With r2SCAN+rVV10, we obtain for the band of the Si-O stretch of O bonded to Ru and Si (one mode per cell) at the reacting site after the step O-Ru(C5H5)* + H2O + H2O → O-Ru(OH)* + CpH + H2O (earlier: RuCp2 binds at O-H and loses Cp as CpH) on α-cristobalite SiO2(101) with 4.9 single silanols per nm² (1.6 nm² cell) (remark: the product may have lower forms) an avg. bond length (stretching bonds) of 1.594 angstrom, a Cartesian force constant of the bonded pair projected onto the bond axis of 29.5 eV/Å² and a participation of the named motion in the band of 79 %.